Computed values

Formula, Space group, System, Theory, Remark, Result
cubic perovskite RbMgF3, -, -, PBE, -, shear modulus (Hill average) 41.06 GPa; Young's modulus (Hill average) 101.6 GPa; elastic constant C11 109.8 GPa; elastic constant C12 41.93 GPa; elastic constant C44 46.65 GPa; Poisson's ratio (Hill average) 0.238
Zn3Li, P6_3/mmc, "neutral Li vacancy (VLi), cell size N_atoms = 24", PBEsol, doubtful, density of states within about 0.4 eV of the Fermi level 0.233 states/eV per atom
InGa2As3, P21, "Si substituting for Ga (site 1 of 2), 1 in 8", PBE+D3, doubtful: it includes the strain energy of another functional's geometry, substitution energy 1.08 eV
Ni3Si, Pm-3m, "(111) surface, 6.0 Å film", PBEsol, -, mean distance to the nearest neighbour 2.424 Å; distance between the film's outermost nuclei 3.947 Å; shortest distance between two atoms 2.421 Å